1. AgNCO in P21/m, Se substituting for Ag, 1 in 8: HSE06 (remark: doubtful: it includes the strain energy of another functional's geometry) substitution energy 1.91 eV